With r2SCAN on HSE06 geometries, we obtain for Sc on Hf's site next to Si on Hf's site in HfZrO4 (Pc) (polar orthorhombic phase, Hf and Zr in alternate (001) planes, charge 0, spin 1/2, about C1 symmetry, nucleus: Zr with 7 O at 2.01 to 2.50 Å, 2.5 Å from the atom with the most spin) (remark: a lower, rearranged state exists) a CQ(⁹¹Zr) of -61.8 MHz and an atomic spin population (Voronoi partitioning) of -0.004 electrons.

Calculations on a pair made of substitutional Cl on the O site and an O vacancy in m-zirconium oxide (charge 0, spin 1/2, on the O site with 3 Zr at a mean 2.09 Å and the O site with 3 Zr at a mean 2.09 Å, about C1 symmetry, nucleus: Zr with 5 O at 2.11 to 2.34 Å and 1 Cl at 2.42 Å, with the most spin) with HSE06 (remark: not checked against measurements) yield a CQ(⁹¹Zr) of -40.0 MHz and an asymmetry parameter of the electric-field-gradient (EFG) tensor of 0.13.